Calculated properties

Task: estimate the HSE06 ΔSCF on r2SCAN geometries result for P on Al's site in α-Al2O3 (R-3c) (charge -4, atom: Al with 3 O at 1.79 to 1.80 Å and 1 P at 2.23 Å, 2.2 Å from the defect) (remark: such values missed their lab check, which had only other elements).
Answer: Al 2p core-electron binding energy shift (ΔCEBE) relative to the pristine lattice -2.35 eV

Task: estimate the PBEsol ΔSCF on r2SCAN geometries result for a H–vacancy defect pair (H_i–Vac_N) in wurtzite AlN (charge -2, atom: Al with 1 H at 1.63 Å and 3 N at 1.97 to 2.02 Å, 1.6 Å from the defect) (remark: such values missed their lab check, which had only other elements).
Answer: Al 2p core-electron binding energy shift (ΔCEBE) relative to the pristine lattice -1.39 eV

Task: estimate the r2SCAN ΔSCF on HSE06 geometries result for an Al atom (bonded to 4 O at 1.71 to 1.85 Å; 2.1 Å from the defect's centre; 0.5 Å into the amorphous Al2O3 from the interface) at an O vacancy (charge +2; 0.5 Å into the amorphous SiO2 from the interface) in a stack of a-Al2O3 on a-SiO2 (remark: atoms' shifts narrowly missed their lab check; one small model of the interface; the frozen core made Al's shifts 12% off in test molecules).
Answer: Al 2p core-electron binding energy shift (ΔCEBE), zeroed at the interior average of the amorphous Al2O3 film without the defect 2.03 eV

Q: What does r2SCAN ΔSCF on HSE06 geometries give for an Al atom (bonded to 1 O at 1.81 Å and 3 N at 1.89 to 1.91 Å; 0.8 Å into the Al0.25Ga0.75N from the interface at the Ga face (0001) of Al0.25Ga0.75N) in a stack of Al2O3 film on the Al0.25Ga0.75N(0001) substrate (remark: atoms' shifts narrowly missed their lab check; one small model of the interface; the glass has partly ordered; the frozen core made Al's shifts 12% off in test molecules)?
A: The Al 2p binding energy shift relative to the average inside the Al0.25Ga0.75N layer is 0.32 eV.